{"compound": "R-13", "space_group": "#36", "system": "under an applied pressure of 4 GPa", "method": "HSE06+D3", "calculated lowest direct bandgap [eV]": 8.811}
{"compound": "CaCdSn2O6", "space_group": "#44", "system": "in the unit cell of CaMgSn2O6", "method": "HSE", "calculated lowest direct bandgap [eV]": 3.670}
{"compound": "ScInAl2N4", "space_group": "#115", "system": "under biaxial strain of +0.8% in the (001) plane", "method": "HSEsol", "calculated lowest direct bandgap [eV]": 3.159}
{"compound": "SnSi3", "space_group": "#166", "system": "(0001) in-plane biaxial strain of +3%, no out-of-plane cell relaxation", "method": "r²SCAN", "calculated lowest direct bandgap [eV]": 0.230}
{"compound": "hafnium monosulfide", "space_group": "#109", "method": "r²SCAN", "calculated lowest direct bandgap [eV]": 0.194}
{"compound": "LiRbKSb", "space_group": "F-43m", "method": "r²SCAN", "calculated lowest direct bandgap [eV]": 0.773}
{"compound": "barium aluminum tantalate", "space_group": "#225", "system": "under an applied pressure of 8 GPa", "method": "DSH", "calculated lowest direct bandgap [eV]": 6.451}
{"compound": "In3AlSb3As", "space_group": "Cm", "method": "HSE", "calculated lowest direct bandgap [eV]": 0.511}